formula	space group	case	method	calculated smallest direct gap [eV]
Si2N2O	Cmc21	-	SCAN	5.376
strontium magnesium nitride (SrMg2N2)	#164	-1.2% biaxial strain in the (0001) plane	PBE0	3.510